Simulation summary

Within r2SCAN+SOC, rock-salt indium monoselenide(001) surface (Fm-3m) (14.5 Å thick film) is found to have a near-Fermi-level density of states (DOS, window half-width ≈ 0.2 eV) of 0.417 states/eV per atom.